DFT results

GeS$_2$ glass, reaction Ge-S + HBr → Ge-Br + H-S of one molecule with one Ge-S bond, at one 2.21 Å bond picked for a low transition state, with the attacked Ge bonded to 4 S, and the leaving S to 2 Ge at an angle of 99° to the bond / r2SCAN+rVV10 (remark: a learned potential made the glass) / ΔE$_{ZPE}$ (free gas + empty glass → pre-reactive complex): 0.03 eV
amorphous C$_{96}$H$_{54}$ (a-C:H, [H] = 36 at.%), reaction C=C + NH3 → C(NH2)-CH of one molecule with one C=C bond, at one 1.34 Å bond picked as typical, with the attacked C bonded to 1 H and 2 C, and the double bond's other C to 3 C at angles of 117° and 126° to the bond / r2SCAN+rVV10 (remark: the glass is a bond-switching model) / ΔE$_{ZPE}$ (free gas + empty glass → pre-reactive complex): 0.11 eV / zero-point correction to E$_{TS}$, with the free gas and the empty glass as reference: 0.01 eV / ZPE correction to the reaction energy (from the gas-phase molecule and pristine glass): 0.22 eV